With optB88-vdW//rev-vdW-DF2, we obtain for the (102) surface of NiSi (Pnma) (outer planes as cut: Si/Ni/Si/Si at depths of 0.0/0.1/0.3/0.4 Å, axes: 5.2 × 3.4 × 5.6 Å) (remark: not checked against measurements) a work function φ of 4.87 eV. Experiment gives NiSi (Pnma) a work function of 4.84 eV.